Simulation summary

Task: estimate the r2SCAN result for the Sn–Sc complex (Sn_Hf–Sc_Hf) in monoclinic HfO2 [P21/c] (q = -1).
Answer: Bader charge of O (one atom 0.9 Å from the defect's centre) -1.32 e, Bader charge of O (mean over 2 atoms 2.2 Å from the defect's centre) -1.29 e, Bader charge of O (one atom 2.4 Å from the defect's centre) -1.29 e, Bader charge of O (mean over 2 atoms 2.8 Å from the defect's centre) -1.35 e, Bader charge of Hf (one atom 3.0 Å from the defect's centre) 2.64 e and Bader charge of O (mean over 2 atoms 3.0 Å from the defect's centre) -1.35 e